{"compound": "cubic Si", "space_group": "No. 227", "system": "Mo substituting for Si at the 30° Shockley partial, Burgers vector 1/6⟨112⟩, line along ⟨110⟩, glide plane (111), core structure: glide set, with its core atoms paired along the line, one defect per 15.4 Å of line", "method": "dielectric-dependent r2SCAN hybrid on r2SCAN geometries", "remark": "the same calculation in r2SCAN missed its lab check", "binding energy to the dislocation in charge state 0 (positive = attractive) [eV]": 0.36}
{"compound": "cubic BAs", "space_group": "No. 216", "system": "B-site Cd at the 30° As-core Shockley partial, Burgers vector 1/6⟨112⟩, line along ⟨110⟩, glide plane (111), core structure: glide set, with its core atoms paired along the line, one defect per 13.5 Å of line", "method": "HSE06 on r2SCAN geometries", "remark": "the same calculation in r2SCAN missed its lab check in Si; includes the potential of a charged line, which depends on the cell", "defect–dislocation interaction energy, attraction counted as positive, Fermi energy 0.12 eV above the valence band edge [eV]": 1.67, "defect–dislocation interaction energy, attraction counted as positive, Fermi energy 1.16 eV above the valence band edge [eV]": 1.64}
{"compound": "cubic indium phosphide InP", "space_group": "No. 216", "system": "S_P at the In-core Lomer edge dislocation, Burgers vector 1/2⟨110⟩, line along ⟨110⟩, glide plane (001), core structure: 5/7 ring, one defect per 16.7 Å of line", "method": "DFT (r2SCAN)", "remark": "this method missed its lab check in Si; includes the potential of a charged line, which depends on the cell; the crystal between the cell's cores is strongly sheared", "binding energy to the dislocation in charge state +1 (positive = attractive) [eV]": 0.85}
{"compound": "cubic C", "space_group": "No. 227", "system": "W substituting for C at the 90° Shockley partial, Burgers vector 1/6⟨112⟩, line along ⟨110⟩, glide plane (111), core structure: glide set, with the double-period reconstruction, one defect per 10.1 Å of line", "method": "DFT (r2SCAN)", "remark": "this method missed its lab check in Si", "binding energy to the dislocation in charge state 0 (positive = attractive) [eV]": 5.81, "binding energy to the dislocation in charge state +1 (positive = attractive) [eV]": 5.50, "binding energy to the dislocation in charge state -1 (positive = attractive) [eV]": 6.26}
{"compound": "cubic Ge", "space_group": "No. 227", "system": "interstitial F at the full screw dislocation core, Burgers vector 1/2⟨110⟩, line along ⟨110⟩, core structure: glide set, reconstructed with a double period, one defect per 16.1 Å of line", "method": "HSE06 on r2SCAN geometries", "remark": "the same calculation in r2SCAN missed its lab check in Si; an electronic state is unsure", "binding energy to the dislocation, positive if they attract, Fermi level 48% of the way up the gap, charge +1 at the core and -1 in the bulk [eV]": 0.82, "binding energy to the dislocation in charge state -1 (positive = attractive) [eV]": 0.52}
{"compound": "hexagonal SiC", "space_group": "No. 186", "system": "interstitial O at the core of the basal 90° Shockley partial dislocation with C core atoms, 4H polytype, Burgers vector 1/3⟨1-100⟩, line along ⟨11-20⟩, glide plane (0001), core structure: glide set, with the double-period reconstruction, one defect per 12.3 Å of line", "method": "HSE06 on r2SCAN geometries", "remark": "the same calculation in r2SCAN missed its lab check in Si; the core shifts or is rebuilt, so it depends on the defects' spacing", "E_b to the dislocation (E_b > 0 attractive), E_F at midgap, q_core = +1, q_bulk = 0 [eV]": 4.47, "binding energy to the dislocation in charge state -2 (positive = attractive) [eV]": 2.89}
{"compound": "GaAs", "space_group": "F-43m", "system": "interstitial O at the As core of the 30° Shockley partial, Burgers vector 1/6⟨112⟩, line along ⟨110⟩, glide plane (111), core structure: glide set, with its core atoms paired along the line, one defect per 16.0 Å of line", "method": "dielectric-dependent r2SCAN hybrid on r2SCAN geometries", "remark": "the same calculation in r2SCAN missed its lab check in Si", "binding energy to the dislocation in charge state 0 (positive = attractive) [eV]": 0.83}
{"compound": "cubic gallium phosphide GaP", "space_group": "No. 216", "system": "Si substituting for P at the P core of a 90° Shockley partial, Burgers vector 1/6⟨112⟩, line along ⟨110⟩, glide plane (111), core structure: glide set, with the double-period reconstruction, one defect per 15.4 Å of line", "method": "HSE06 on r2SCAN geometries", "remark": "the same calculation in r2SCAN missed its lab check in Si; includes the potential of a charged line, which depends on the cell", "defect–dislocation interaction energy, attraction counted as positive, Fermi energy 0.52 eV above the valence band edge [eV]": 1.26, "defect–dislocation interaction energy, attraction counted as positive, Fermi energy 1.48 eV above the valence band edge [eV]": 1.26}
{"compound": "hexagonal aluminum nitride AlN", "space_group": "No. 186", "system": "As_N at a c-type screw threading dislocation, [0001] Burgers vector, [0001] line, energetically preferred core among those found, defect–defect distance along the line 10.0 Å", "method": "HSE06 on r2SCAN geometries", "remark": "the same calculation in r2SCAN missed its lab check in Si; the core shifts or is rebuilt, so it depends on the defects' spacing", "binding energy to the dislocation in charge state 0 (positive = attractive) [eV]": 5.27, "binding energy to the dislocation in charge state +2 (positive = attractive) [eV]": 8.23}